HSE06 gives Au5 Pt1 Zn2 (space group R3m) (intermediate pair) (remark: doubtful) a density of electronic states g(E) within roughly 0.4 eV on either side of the Fermi level of 0.288 states/eV per atom.